First-principles data

## NNb₂ (space group P3̄1m), C bound to the Nb vacancy, carbon with 5 Nb and 2 N in its coordination shell
DFT-r2SCAN results
vibrational energy ħω of C in the fixed host (lowest of three modes): 54 meV
vibrational energy ħω of C in the fixed host (middle of three modes): 79 meV
vibrational energy ħω of C in the fixed host (highest of three modes): 88 meV

## Si₂W (space group I4/mmm), interstitial carbon, C at its preferred site, with 3 Si and 2 W in its coordination shell
DFT-r2SCAN results
vibrational energy ħω of C in the fixed host (lowest of three modes): 67 meV
vibrational energy ħω of C in the fixed host (middle of three modes): 83 meV
vibrational energy ħω of C in the fixed host (highest of three modes): 97 meV